First-principles data

Within GGA-PBE, C15 CaPd2 (4.5 GPa) is found to have a density of states within about 0.2 eV of the Fermi energy of 0.567 states/eV per atom.
Within GGA-PBEsol, RuMn2Pd (P4/mmm) is found to have a density of states within about 0.4 eV of the Fermi energy of 0.624 states/eV per atom and a maximum local spin moment of 3.321 μB.